Calculated properties

MgCd<sub>4</sub>Se<sub>3</sub>Te<sub>2</sub> (Cm, No. 8), point defect Li<sub>Cd</sub> (site 4 of 4), 1-in-12 replacement | DFT-PBEsol | substitution energy E<sub>sub</sub>: -0.21 eV
Tl3VS4 (I-43m), I substituting for S, 1 in 16 | MACE-MPA-0 (machine-learned potential) | substitution energy E<sub>sub</sub>: 0.25 eV
PbGeSi<sub>14</sub> (P-42m, No. 111), point defect In<sub>Si</sub> (site 5 of 5), 1-in-28 replacement | rSCAN (remark: doubtful: it includes the strain energy of another functional's geometry) | substitution energy E<sub>sub</sub>: 0.69 eV
Bi4I3Br (Cm), Te substituting for Bi (site 3 of 4), 1 in 12 | PBE+D3(BJ) (remark: doubtful) | substitution energy E<sub>sub</sub>: 1.05 eV
rhombohedral Al$_{3}$As$_{5}$GaIn (R3m), point defect $\mathrm{Zn_{In}}$, 1-in-4 replacement | RPBE (remark: doubtful: it includes the strain energy of another functional's geometry) | substitution energy E<sub>sub</sub>: 0.23 eV
ScSbTe<sub>3</sub>, point defect Zn<sub>Sc</sub> in a sheet, 1-in-4 replacement | MACE-MPA-0+D3(BJ) (machine-learned potential) | substitution energy E<sub>sub</sub>: 2.45 eV
TaMo<sub>4</sub> (I4/m, No. 87), point defect Ti<sub>Ta</sub>, 1-in-5 replacement | MACE-MPA-0 (machine-learned potential) | substitution energy E<sub>sub</sub>: -0.19 eV
B20 RhSi (P213), Ga substituting for Si, 1 in 16 | PET-OMat-S (machine-learned potential) | substitution energy E<sub>sub</sub>: 0.10 eV
ordered ZnSe<sub>0.2</sub>Te<sub>0.8</sub> (R3m, No. 160), point defect Ag<sub>Zn</sub> (site 1 of 5), 1-in-20 replacement | DFT-PBEsol | substitution energy E<sub>sub</sub>: 1.17 eV
ordered In<sub>0.5</sub>Al<sub>0.5</sub>N (P3m1, No. 156), point defect O<sub>N</sub> (next to 3 Al and 1 In), 1-in-18 replacement | DFT (r2SCAN) | substitution energy E<sub>sub</sub>: -1.34 eV
CaB<sub>3</sub>C<sub>3</sub> (R3m, No. 160), point defect Y<sub>Ca</sub>, 1-in-4 replacement | DFT-PBEsol | substitution energy E<sub>sub</sub>: -0.84 eV
Ti<sub>3</sub>Co<sub>2</sub>NiSi<sub>3</sub> (Amm2, No. 38), point defect Hf<sub>Ti</sub> (15-fold site), 1-in-12 replacement | DFT (r2SCAN) | substitution energy E<sub>sub</sub>: 0.14 eV